DFT results

- N-MoF$_5$* on AlN(0001) (surface Al terminated by 75% NH$_2$ and 25% NH$_3$), formed by reaction of MoF$_6$ with N-H* and elimination of HF, H2 adsorbed, lateral cell area: 1.00 nm²: transition-state theory on HSE06-D3(BJ)//r²SCAN+rVV10 (remark: not checked against measurements; the polar slab has an unscreened field; the precursor's own reaction is doubtful; the reference surface relaxed to a lower form) log10 of the molecular desorption rate constant in s⁻¹ at 150 °C 12.9, log10 of the molecular desorption rate constant in s⁻¹ at 250 °C 13.0, log10 of the molecular desorption rate constant in s⁻¹ at 350 °C 13.0, log10 of the molecular desorption rate constant in s⁻¹ at 450 °C 12.9
- wurtzite ZnO (P63mc), Cu on Zn's site next to Si on Zn's site, charge +1, atom: O with 1 Si at 1.63 Å and 2 Zn at 2.03 to 2.04 Å, 1.6 Å from the defect: HSE06 ΔSCF on r²SCAN geometries (remark: such values missed their lab check) binding-energy shift of the O 1s photoemission peak from its position in the defect-free material 1.22 eV
- sinoite (Si$_2$ON$_2$), point defect Fe$_\text{Si}$: DD-RSH-CAM (remark: the carriers may be the host's own; a charge may not be stable; this method missed its lab check) most positive thermodynamically stable charge state 2 e
- amorphous SiBCN containing 8 atomic percent hydrogen (modeled as Si$_{28}$B$_{24}$N$_{54}$C$_8$H$_{10}$), reaction B-N + HF → B-F + H-N of one molecule with one B-N bond, local environment of one typical 1.46 Å bond: 3 N around the attacked B, 1 B and 2 Si around the leaving N, whose remaining bonds make 81° and 83° with that bond: rev-vdW-DF2 on r²SCAN+rVV10 geometries (remark: barely checked against measurements; the glass is a bond-switching model; this glass's gap and easiest reactions may be those of defects; probably about 0.2 eV too low, to judge by coupled cluster on molecules; the highest of 2 saddles; next to no barrier is left with zero-point energy; a higher saddle may lie on the way) activation energy relative to the molecule's lowest-energy state next to the bond 0.02 eV
- clean (0001) surface of ruthenium, surface Ru atom (bonded to 9 Ru, and to Cl and W of the adsorbate; 0.1 Å above the adsorbate-free surface's top heavy atom) beside reacted WOCl4 (split into Cl3OW (on Ru) and Cl (on Ru)), surface coverage 0.99 nm⁻²: RPBE ΔSCF on r²SCAN+rVV10 geometries (remark: its lab check passed, but had no case like this; other products may be lower) Ru 3d5/2 core-electron binding energy (CEBE) from E$_F$ on a scale anchored to one measured line 279.78 eV, Ru 3d5/2 binding energy shift relative to the substrate peak -0.22 eV
- acid-hydrolytic rupture of the Si–N linkage of Si(OH)$_3$-N(SiH$_3$)$_2$ (a molecular model of silicon nitride) by H$_3$O⁺ in aqueous media, 3 extra explicit H2O, [etchant] = 1 M, associative pathway: ωB97M-V/SMD//B3LYP-D4 (remark: this method missed its lab check; ωB97M-V's Si-N barriers are far below those from measured etch rates) Gibbs free energy barrier at 25 °C (largest rise from the reactants or any preceding minimum) 67.5 kJ/mol, log10 of the Eyring rate constant per bond (s⁻¹) at 25 °C and 1 M etchant 1.0, log_10 of the per-bond second-order Eyring rate constant (M⁻¹ s⁻¹) at 25 °C in the dilute limit 1.0
- CH$_3$CH(CH$_3$)NC(CH$_3$)N* dissociation to CH$_3$CH(CH$_2$)NC(CH$_3$)N* + H* on the CoAl(110) surface exposing both Al and Co: r²SCAN+rVV10//rev-vdW-DF2 (remark: not checked against measurements; the slab's lower magnetic state isn't used) energy change of the surface reaction, each species adsorbed on its own -0.89 eV
- interstitial carbon at the commensurate interface between C54-phase TiSi$_2$(001) and titanium-terminated TiN(111), 1.38 nm² per solute atom, 7:19 coincidence of surface unit cells, 4.2° in-plane rotation, strain in TiN of -3.1% and -3.6%, a-axis shortest and c-axis longest: r²SCAN (remark: this method missed its lab check; an idealized interface, with no sites tried inside the TiN; may not be fully relaxed; the host has moments that may be an artifact; the interface was relaxed in a higher electronic state; the conductor would break within itself first) change in Griffith work of interfacial separation per solute atom (Rice-Wang, negative if embrittling), solute on the TiN fracture surface 0.52 eV, solute-induced change in the work of separation per unit area, with the solute left on the TiN fracture surface 0.06 J m-2
- 8-formula-unit SrTiO$_3$ perovskite supercell with 1 Na substituted for Sr and 1 F for O, most stable configuration found, fully relaxed, monoclinic Cm, pseudocubic a ≤ b ≤ c: DFT-LDA (remark: not checked against measurements) lattice parameter a 3.850 Å, lattice constant b 3.851 Å, lattice constant c 3.851 Å, volume per formula unit 57.09 Å3, average inter-octahedral bond angle at the shared anions 168.8 deg, largest deviation of α, β or γ from 90° 0.1 deg
- TaC (Fm-3m), Si migration by the vacancy mechanism, on C's site, paired with a vacancy of C, rich limits set by the pure elements or spontaneous vacancies, ignoring other compounds: r²SCAN (remark: this method missed its lab check; diffusion in real samples may be far faster) Ta-rich activation energy for diffusion via equilibrium vacancies 3.16 eV, C-rich activation energy for diffusion via equilibrium vacancies 3.79 eV
- amorphous SiOCN with 11% H (modelled as Si40O40N18C10H14), reaction Si-C + HF → Si-F + H-C of one molecule with one Si-C bond, lowest found in a search over such bonds: r²SCAN on r²SCAN+rVV10 geometries (remark: barely checked against measurements; the glass is a bond-switching model; probably about 0.2 eV too low, to judge by coupled cluster on molecules) transition-state energy relative to the gas-phase molecule and pristine glass 0.66 eV
- baddeleyite-type HfO$_2$, point defect Ir$_\text{i}$, charge -1, atom: O with 1 Ir at 2.00 Å and 3 Hf at 2.13 to 2.21 Å, 2.0 Å from the defect: r²SCAN ground-state Bader charge of O -1.17 e, change in O Bader charge relative to the perfect crystal 0.12 e